First-principles data

Ta5Nb4 (space group Fmmm), -2.25% [010] uniaxial strain; OFR2; density of states N(E) averaged over approximately EF ± 0.2 eV: 1.401 states/eV per atom
PbAs (space group P63/mmc); rev-vdW-DF2; density of states N(E) averaged over approximately EF ± 0.2 eV: 0.492 states/eV per atom; mean Fermi velocity ⟨vF⟩: 6.067 10⁵ m/s; energy relative to the C2/m phase: 26.69 meV atom⁻¹
DyCuNiGe2 (space group I-4m2), -3% uniaxial strain along [100]; GGA-PBEsol; density of states N(E) averaged over approximately EF ± 0.2 eV: 1.824 states/eV per atom; spin polarization around the Fermi energy: -74.11 %; highest spin moment of any atom: 4.653 Bohr magnetons; ΔE vs. the undeformed cell: 3.408 meV atom⁻¹; applied uniaxial stress (σ > 0 for tension): -3.409 GPa
NiAgCu5 (space group R3m); SOGGA; density of states N(E) averaged over approximately EF ± 0.2 eV: 0.452 states/eV per atom
Cd2Hg3S2Te3 (space group Imm2), at 6 GPa; HSE; density of states N(E) averaged over approximately EF ± 0.2 eV: 0.229 states/eV per atom
WZrSe4 (space group Cmm2); r2SCAN+rVV10; density of states N(E) averaged over approximately EF ± 0.2 eV: 0.440 states/eV per atom
U2Pt2Sn (space group P4/mbm); r²SCAN; density of states N(E) averaged over approximately EF ± 0.2 eV: 1.038 states/eV per atom; spin polarization around the Fermi energy: 47.28 %; highest spin moment of any atom: 2.166 Bohr magnetons
Pt5CuP (space group P4/mmm), +1.5% biaxial strain in (001), no Poisson relaxation; GGA-PBEsol; density of states N(E) averaged over approximately EF ± 0.2 eV: 0.822 states/eV per atom; ΔE vs. the undeformed cell: 10.77 meV atom⁻¹; mean biaxial stress (tension positive): 7.654 GPa
Tl3Bi (space group P63/mmc); GGA-PBEsol; density of states N(E) averaged over approximately EF ± 0.2 eV: 0.456 states/eV per atom
Co2AlSn2 (space group P-3m1); LDA; density of states N(E) averaged over approximately EF ± 0.2 eV: 0.326 states/eV per atom
Ti4RhCo3 (space group P4/mmm); WC; density of states N(E) averaged over approximately EF ± 0.2 eV: 1.165 states/eV per atom; spin polarization around the Fermi energy: 16.03 %; highest spin moment of any atom: 0.931 Bohr magnetons
YAl2Ga6 (space group P6/mmm); optB88-vdW; density of states N(E) averaged over approximately EF ± 0.2 eV: 0.426 states/eV per atom
Sr2PtAl (space group R3m), +1.2% biaxial strain in the (0001) plane; r²SCAN; density of states N(E) averaged over approximately EF ± 0.2 eV: 0.803 states/eV per atom; mean Fermi velocity ⟨vF⟩: 4.457 10⁵ m/s; ΔE vs. the undeformed cell: 2.492 meV atom⁻¹; mean biaxial stress (tension positive): 0.842 GPa
Zr3W2 (space group I4/mmm), +0.8% uniaxial strain along [001]; r²SCAN; density of states N(E) averaged over approximately EF ± 0.2 eV: 1.396 states/eV per atom; ΔE vs. the undeformed cell: 0.201 meV atom⁻¹; applied uniaxial stress (σ > 0 for tension): 0.616 GPa
Ta3TiC2Ge2 (space group P3m1); LDA; density of states N(E) averaged over approximately EF ± 0.2 eV: 0.433 states/eV per atom
LaYNi4Si4 (space group Cmmm); HSE; density of states N(E) averaged over approximately EF ± 0.2 eV: 0.449 states/eV per atom
YAg2Al2 (space group I4/mmm); GGA-PBEsol; density of states N(E) averaged over approximately EF ± 0.2 eV: 0.525 states/eV per atom
Pt2Ni3Al5 (space group C2/m), +3% biaxial strain in (001), no Poisson relaxation; optB88-vdW; density of states N(E) averaged over approximately EF ± 0.2 eV: 0.399 states/eV per atom
Nb3B2 (space group P4/mbm), -1.2% biaxial strain in the (001) plane; BEEF-vdW; density of states N(E) averaged over approximately EF ± 0.2 eV: 0.273 states/eV per atom
Co8NiAg (space group P3m1); rMS-RPBEl; density of states N(E) averaged over approximately EF ± 0.2 eV: 0.670 states/eV per atom; spin polarization around the Fermi energy: -57.76 %; highest spin moment of any atom: 1.805 Bohr magnetons
VNi2 (space group I4/mmm); GGA-PBEsol; density of states N(E) averaged over approximately EF ± 0.2 eV: 0.766 states/eV per atom; mean Fermi velocity ⟨vF⟩: 2.320 10⁵ m/s; C11: 254.9 GPa; C12: 270.8 GPa; C13: 161.2 GPa; C33: 401.5 GPa
Sr2Ti2Sb2OF2 (space group I4/mmm), ε_biax = +2% in the (001) plane; TPSS; density of states N(E) averaged over approximately EF ± 0.2 eV: 0.430 states/eV per atom
WTa (space group Cmm2); r²SCAN; density of states N(E) averaged over approximately EF ± 0.2 eV: 0.715 states/eV per atom
YPd2Al3 (space group P6/mmm); WC; density of states N(E) averaged over approximately EF ± 0.2 eV: 0.426 states/eV per atom